DFT results

HSE06 predicts that Mg₄ZnHg₃F₈ [R3̄m, no. 166] (remark: doubtful: it includes the strain energy of another functional's geometry) has an energy of mixing from MgHgF2 and MgZnF2 in the R-3m structure of -3.368 meV/atom.